| Compound | Space group | Theory | Remark | Result |
|---|---|---|---|---|
| Al4 As1 P1 Sb2 | R3m, #160 | PBEsol | - | hole effective mass (harmonic mean over directions) 0.238 m₀; Voigt–Reuss–Hill shear modulus 33.91 GPa; Young's modulus (Voigt–Reuss–Hill average) 86.33 GPa; elastic stiffness coefficient c11 113.5 GPa; elastic stiffness coefficient c12 39.37 GPa |
| C5 Si4 Sn1 | I4̄m2, #119 | GFN1-xTB (tight binding) | doubtful | hole effective mass (harmonic mean over directions) 0.825 m₀ |
| LiCa2PSe | P4/mmm | LDA | - | hole effective mass (harmonic mean over directions) 0.283 m₀ |
| Al1 Ga1 In4 N6 | Pm, #6 | HISS | - | hole effective mass (harmonic mean over directions) 0.424 m₀; excess enthalpy over a mechanical mixture of Pm In₂GaN₃ and Pm In₂AlN₃ 0.765 meV/atom |
| Ga2 Ge1 O6 Zn1 | P3̄m1, #164 | HLE17 | doubtful: the gap is so narrow that the bands may be inverted | hole effective mass (harmonic mean over directions) 1.924 m₀ |
| Ga2 In3 N5 | Imm2, #44 | r2SCAN | - | hole effective mass (harmonic mean over directions) 0.158 m₀ |
| Rb4 Sb2 Zn1 | R3̄m, #166 | PBEsol | - | hole effective mass (harmonic mean over directions) 1.679 m₀; Voigt–Reuss–Hill shear modulus 5.18 GPa; Young's modulus (Voigt–Reuss–Hill average) 13.64 GPa; elastic stiffness coefficient c11 21.38 GPa; elastic stiffness coefficient c12 7.67 GPa |
| LiZn2InSe4 | I-42m | r2SCAN | - | hole effective mass (harmonic mean over directions) 0.373 m₀ |
| Bi1 Ca2 La1 O6 | R3̄, #148 | r2SCAN | doubtful | hole effective mass (harmonic mean over directions) 2.791 m₀ |
| S1 Se3 Te4 W4 | Pm, #6 | rVV10 | - | hole effective mass (harmonic mean over directions) 0.883 m₀; Voigt–Reuss–Hill shear modulus 29.22 GPa; Young's modulus (Voigt–Reuss–Hill average) 72.29 GPa; highest Gamma-point phonon wavenumber of the calculated cell 348.3 cm^-1; excess enthalpy over a mechanical mixture of R3m WSTe and R3m WSeTe -0.252 meV/atom; Poisson's ratio from the Hill-averaged bulk and shear moduli 0.237 |
| LiLa2AuO2Te2 | P-4m2 | r2SCAN+D3(BJ) | - | hole effective mass (harmonic mean over directions) 0.427 m₀ |
| Cl1 I4 K5 | Immm, #71 | PBEsol | - | hole effective mass (harmonic mean over directions) 1.143 m₀; Voigt–Reuss–Hill shear modulus 6.69 GPa; Young's modulus (Voigt–Reuss–Hill average) 17.10 GPa; Poisson's ratio from the Hill-averaged bulk and shear moduli 0.278; polycrystalline P-wave velocity 2.679 km/s |
| Ba2Al3GaO8 | P1 | HSE06 | doubtful | hole effective mass (harmonic mean over directions) 3.113 m₀ |
| Br1 I2 Rb3 | P3̄m1, #164 | PBEsol | - | hole effective mass (harmonic mean over directions) 1.294 m₀; Voigt–Reuss–Hill shear modulus 5.79 GPa; Young's modulus (Voigt–Reuss–Hill average) 14.94 GPa; elastic stiffness coefficient c11 19.26 GPa; elastic stiffness coefficient c12 6.62 GPa |
| Lu1 O3 Sb1 | R3m, #160 | PBEsol | doubtful | hole effective mass (harmonic mean over directions) 2.092 m₀ |
| Br1 Cl5 Cs2 Zr1 | Cm, #8 | rMGGAC | doubtful | hole effective mass (harmonic mean over directions) 3.079 m₀ |
| Au1 Ir1 O2 | P6₃/mmc, #194 | SG4 | - | hole effective mass (harmonic mean over directions) 3.073 m₀; Voigt–Reuss–Hill shear modulus 42.48 GPa; Young's modulus (Voigt–Reuss–Hill average) 119.0 GPa; elastic stiffness coefficient c11 260.7 GPa; elastic stiffness coefficient c12 141.3 GPa |
| Mg1 O6 Ra2 Se1 | Fm3̄m, #225 | HSE06 | doubtful | hole effective mass (harmonic mean over directions) 3.469 m₀ |
| Al4 As1 Ga1 Sb4 | Imm2, #44 | PBEsol | - | hole effective mass (harmonic mean over directions) 0.146 m₀; Voigt–Reuss–Hill shear modulus 30.98 GPa; Young's modulus (Voigt–Reuss–Hill average) 78.55 GPa; Poisson's ratio from the Hill-averaged bulk and shear moduli 0.268; Vickers hardness predicted by an empirical model 4.678 GPa |
| NaSbTe2 | P4mm | r2SCAN | doubtful: the gap is so narrow that the bands may be inverted | hole effective mass (harmonic mean over directions) 0.065 m₀ |
| Bi1 O2 Se1 Y1 | Cmcm, #63 | revTPSS | - | hole effective mass (harmonic mean over directions) 0.593 m₀ |
| Ga1 H1 Rb1 Sb1 | P3m1, #156 | HLE17 | doubtful | hole effective mass (harmonic mean over directions) 0.140 m₀ |
| Cd5 S2 Te3 | I4̄m2, #119 | TASK | - | hole effective mass (harmonic mean over directions) 0.359 m₀ |
| Mo3 S5 Te1 | Cm, #8 | GFN1-xTB (tight binding) | doubtful: it relaxed to a cell whose proportions differ from the given one's by over 8% | hole effective mass (harmonic mean over directions) 0.832 m₀; Voigt–Reuss–Hill shear modulus 42.32 GPa; Young's modulus (Voigt–Reuss–Hill average) 104.4 GPa; Poisson's ratio from the Hill-averaged bulk and shear moduli 0.234 |